{"formula": "charge-compensated Lu-doped tetragonal HfO₂ (P42/nmc) with Lu on 6.25% of cation sites and vacancies on 1.56% of O sites", "case": "epitaxial constraint: polar phase (111), biaxial strain -2%, orientation of lowest energy for this phase, 1 SQS, Hf₃₀Lu₂O₆₃", "xc": "r²SCAN+rVV10", "remark": "the tetragonal cell is distorted, and is tetragonal only on average", "effective coordination number of lutetium": 7.4, "d_mean(Lu), bond length [Å]": 2.276, "effective coordination number of hafnium": 6.5, "d_mean(Hf), bond length [Å]": 2.125, "effective coordination number of oxygen": 3.3, "d_mean(O), bond length [Å]": 2.135}